Calculated properties

Formula; Functional; Remark; Result
Σ55 (9-52)[11-2] symmetric tilt grain boundary in fcc Al; r2SCAN; this method missed its lab check; "interfacial energy of the grain boundary 0.653 J m⁻²; areal excess volume 0.38 Å"
β-Sn STGB with boundary plane (503) and tilt axis [010]; PBEsol; "the same calculation in r2SCAN missed its lab check; may depend on the cell's size; the boundary is a wide layer; sensitive to the k-points"; specific grain boundary energy 0.234 J m⁻²
the asymmetric 21.8° grain boundary (1 -5 3)/(1 -17 5) (Σ21) in fcc Cu; RPBE; not checked against measurements; interfacial energy of the grain boundary 0.65 J m⁻²
Σ83 (735)[11-2] symmetric tilt grain boundary in diamond-cubic Ge; PBEsol; "not checked against measurements; may depend on the cell's size"; specific grain boundary energy 0.663 J m⁻²
asymmetric 24° (-2 -8 10 5)/(-11 5 6 3) grain boundary in hcp Ru; PBEsol; not checked against measurements; interfacial energy of the grain boundary 2.16 J m⁻²
(0 0 1)//(-2 2 1) asymmetric tilt boundary between CsCl-type NiAl grains misoriented by 70.5° about [110]; r2SCAN; not checked against measurements; interfacial energy of the grain boundary 0.65 J m⁻²
the Σ29 (520)[001] symmetric tilt grain boundary in bcc W; r2SCAN; this method missed its lab check; "specific grain boundary energy 2.830 J m⁻²; volume expansion per unit grain boundary area 0.36 Å"
Σ5 (001) twist grain boundary in diamond-cubic Si; PBEsol; not checked against measurements; specific grain boundary energy 0.676 J m⁻²
Σ41 (540)[001] symmetric tilt grain boundary in fcc Ir; RPBE; the same calculation in r2SCAN missed its lab check; specific grain boundary energy 1.458 J m⁻²
asymmetric 50.1° grain boundary (2 -3 0)/(-2 8 -7) (Σ39) in CsCl-type RhAl; PBEsol; not checked against measurements; interfacial energy of the grain boundary 1.7 J m⁻²
(771)/(113) asymmetric tilt interface between two fcc Rh grains in the Σ3 misorientation about [1-10]; r2SCAN; this method missed its lab check; "interfacial energy of the grain boundary 0.816 J m⁻²; areal excess volume 0.18 Å"
Σ7 (321)[-111] symmetric tilt grain boundary in rock-salt HfN; PBEsol; not checked against measurements; specific grain boundary energy 2.352 J m⁻²
Σ77 (645)[11-2] symmetric tilt grain boundary in bcc Mo; r2SCAN; this method missed its lab check; "interfacial energy of the grain boundary 2.081 J m⁻²; areal excess volume 0.23 Å"
Σ3 (110) twist grain boundary in fluorite CoSi2; r2SCAN; not checked against measurements; "interfacial energy of the grain boundary 0.712 J m⁻²; areal excess volume 0.10 Å"
(41-53) boundary between twin-related grains of WC in the WC crystal structure; PBEsol; not checked against measurements; specific grain boundary energy 4.058 J m⁻²
(431) twin boundary in θ-CuAl2; PBEsol; not checked against measurements; specific grain boundary energy 0.500 J m⁻²
(103) twin in MnP-type NiSi; PBEsol; "not checked against measurements; a lower structure may exist"; specific grain boundary energy 0.765 J m⁻²
the Σ3 (110)/(114)[1-10] asymmetric tilt grain boundary in bcc Ta; r2SCAN; "this method missed its lab check; may depend on the cell's size"; "specific grain boundary energy 1.080 J m⁻²; volume expansion per unit grain boundary area 0.16 Å"
the (11-23) twin boundary in WC-type TaN; PBEsol; not checked against measurements; specific grain boundary energy 2.996 J m⁻²
Σ3 [1-10] (22-1)/(001) asymmetrical tilt grain boundary in bcc niobium; r2SCAN; this method missed its lab check; "interfacial energy of the grain boundary 0.744 J m⁻²; areal excess volume 0.09 Å"
(20-21) twin in WC-type MoP; RPBE; not checked against measurements; specific grain boundary energy 1.433 J m⁻²
the (314) twin boundary in C11b WSi2; PBEsol; not checked against measurements; specific grain boundary energy 2.056 J m⁻²
(212) twin boundary in rutile TiO2; HSE06; "not checked against measurements; may depend on the cell's size"; specific grain boundary energy 0.882 J m⁻²
Σ3 (112) twin boundary in B20 CoSi; PBEsol; not checked against measurements; specific grain boundary energy 1.179 J m⁻²